We ran DFT-r2SCAN on Cd6S2SeTe3 in No. 156 (+2% strain along [0001], no Poisson relaxation) and found that its E(ε) − E(0) is 2.565 meV/atom and its uniaxial stress (+ tensile, − compressive) is 1.550 GPa.

We ran DFT-PBEsol on Zn4CoY in No. 216 (at a pressure of 2.5 GPa) and found that its directional harmonic mean hole mass ⟨1/mh*⟩⁻¹ is 0.185 mₑ.

When AuPtRh2Mg4 in No. 166 (-1% isotropic strain within the (0001) plane) is calculated with PBEsol+DMFT, the computed VBM–CBM gap is 0.00 eV.

We ran DFT-HSE06 on ordered Al0.5Ga0.5B2 in No. 70 (remark: doubtful: it includes the strain energy of another functional's geometry) and found that its energy relative to the ordered Immm structure is 3.330 meV/atom.

We ran PET-OMat-S (machine-learned potential) on Fe2Ru9Pd in P4/mmm and found that its shear modulus (VRH average) is 157.0 GPa, its Young's modulus (Voigt–Reuss–Hill average) is 384.8 GPa, its elastic stiffness constant C11 is 379.5 GPa, its elastic stiffness constant C12 is 162.8 GPa, its elastic stiffness constant C13 is 161.7 GPa and its elastic stiffness constant C33 is 373.6 GPa.

When TiScNa2O4 in No. 10 is calculated with DFT-PBEsol, the V/N is 11.1 Å³ per atom.

When PtTi2SiGe in No. 87 is calculated with PET-OMat-S (machine-learned potential), the compression modulus is 153 GPa.

We ran DFT-PBEsol on Ti3S4SeTe in No. 156 (same cell size and shape as Hf3S4SeTe) and found that its computed VBM–CBM gap is 0.00 eV.

We ran SCAN+rVV10 on NiPtTi2Si2 in No. 160 (+2.4% strain along [11-20], no Poisson relaxation) and found that its E(ε) − E(0) is 8.399 meV/atom and its uniaxial stress (+ tensile, − compressive) is 7.026 GPa.

When MnPt2Al in Cmmm (+1% biaxial strain in the (010) plane) is calculated with DFT-PBEsol (remark: not the ground state), the V/N is 14.3 Å³ per atom.

When Ga2Rh2YMg in No. 164 is calculated with MACE-MPA-0 (machine-learned potential), the elastic stiffness constant C44 is 41.01 GPa, the Hill-averaged Poisson ratio is 0.307, the vL (polycrystal) is 4.491 km s⁻¹, the transverse acoustic velocity vT in polycrystalline form is 2.372 km s⁻¹ and the Debye temperature from elastic constants is 300.8 K.

When C7H6FN3O4S2 in No. 1 is calculated with rVV10, the formation energy per atom is -0.41 eV atom⁻¹.

When ordered Mg0.5Cd0.5Se in No. 156 is calculated with DFT (LDA), the V/N is 26.1 Å³ per atom.

We ran DFT (LDA) on Au4CdCa3Ba3 in No. 8 and found that its formation energy per atom is -0.60 eV atom⁻¹.

We ran DFT-HSE06 on Mo2VSe2Te4 in No. 156 (same cell size and shape as HfMo2Se2Te4) and found that its net magnetization is 0.12 μB per atom.

When Cu4Ni3Fe in No. 139 (at a pressure of 15 GPa) is calculated with SevenNet-0 (machine-learned potential), the V/N is 10.6 Å³ per atom.

We ran DFT-HSE06 on GeSb4S7 in No. 164 and found that its computed lowest direct band-gap energy E_dir is 0.783 eV and its directional harmonic mean hole mass ⟨1/mh*⟩⁻¹ is 0.496 mₑ.

We ran PBEsol+DMFT on ZnV2O4 in I41/amd (+3% biaxial strain in the (001) plane) and found that its largest paramagnetic-state d-shell local moment at long times is 1.911 Bohr magnetons and its maximum short-time (τ = 0) d-shell moment is 2.137 Bohr magnetons.

We ran r²SCAN+D3(BJ) on CH8N4O4Se in P-1 (on the lattice of CH8N4O4S) (remark: doubtful) and found that its directional harmonic mean hole mass ⟨1/mh*⟩⁻¹ is 4.973 mₑ.

We ran DFT-PBEsol on CuCa2F8 in No. 12 (+3% (010) biaxial strain, out-of-plane dimension fixed) and found that its net magnetization is 0.09 μB per atom.

We ran r²SCAN-L on Gd2B3C2 in No. 65 (+0.75% [001] uniaxial strain) and found that its computed VBM–CBM gap is 0.00 eV.

We ran DFT-HSE06 on ordered Ba0.5Sr0.5Se0.75Te0.25 in No. 47 (-2% isotropic strain within the (001) plane) and found that its computed VBM–CBM gap is 2.50 eV.

When NiTaP in No. 62 is calculated with DFT-r2SCAN, the electronic DOS in a window of about ±0.4 eV centered on the Fermi energy is 0.301 states/eV per atom.

When Ga2CuTi in No. 63 (same cell size and shape as ScCuGa2) is calculated with DFT-PBEsol, the compression modulus is 88 GPa.

When Bi3Ba6N2 in No. 139 is calculated with DFT-PBEsol, the elastic stiffness constant C33 is 47.23 GPa, the elastic stiffness constant C44 is 8.47 GPa, the Hill-averaged Poisson ratio is 0.358, the vL (polycrystal) is 2.650 km s⁻¹, the transverse acoustic velocity vT in polycrystalline form is 1.246 km s⁻¹ and the Debye temperature from elastic constants is 126.6 K.

We ran DFT-PBEsol on Ni3CoRu6 in No. 99 (-1.2% isotropic strain within the (001) plane) (remark: doubtful) and found that its net magnetization is 0.09 μB per atom.

When Zr4Mg5 in No. 139 (+2% isotropic strain within the (110) plane) is calculated with DFT-r2SCAN, the V/N is 23.2 Å³ per atom.

We ran rev-vdW-DF2 on AgNiTi4 in No. 123 and found that its electronic DOS in a window of about ±0.2 eV centered on the Fermi energy is 0.718 states/eV per atom.

We ran DFT-r2SCAN on ZnTl2S2 in No. 72 and found that its CBM effective mass is 0.34 mₑ.

We ran revTPSS on CrW2TiN4 in No. 156 (P3m1-ordered, unlike-pair fraction 9%) and found that its electronic DOS in a window of about ±0.4 eV centered on the Fermi energy is 0.545 states/eV per atom.

When Cs2TaOBr5 in I4mm (at 1.5 GPa) is calculated with DFT (LDA), the computed lowest direct band-gap energy E_dir is 1.763 eV.

When Ba3Sr2CdO6 in C2 is calculated with MACE-MPA-0+D3(BJ) (machine-learned potential), the lowest ω_opt(Γ) (< 0 if imaginary) is 66.42 cm⁻¹.